Simulation summary

Calculations on hexagonal Zr6CuP2 in P-62m with r²SCAN yield a reflectance (450 nm) of 50 %, a reflectance (550 nm) of 54 %, a reflectance (633 nm) of 55 % and a reflectance (650 nm) of 55 %. Calculations on orthorhombic LaWB4 in Pbam with HSE06 yield a calculated band gap of 0.4 eV.